First-principles data

When gaseous ZrH3 (name: zirconium trihydride) is calculated with B2GP-PLYP-D3(BJ)//ωB97X-D3(BJ) (remark: not checked against measurements), the vertical ionization energy is 7.70 eV, the adiabatic ionization energy is 7.44 eV and the vertical electron affinity is 0.44 eV.